Within r²SCAN, FrK4Br5 (Immm, No. 71) is found to have a cell volume per atom of 39.6 Å³/atom.
RhIr2 (I4/mmm, No. 139) was studied in HSEsol, where its cell volume per atom equals 13.5 Å³/atom.